First-principles data

| compound | case | method | remark | monolayer thickness (from the uncoated surface's top atom to the molecules', not counting H) [Å] |
|---|---|---|---|---|
| bare Co(0001) | ordered monolayer of the thiol C8H18S (R-SH → RS* + ½ H2, R = octyl), 4.76 molecules per nm², 1 per cell | rev-vdW-DF2 | this kind of calculation missed its lab check | 10.1 |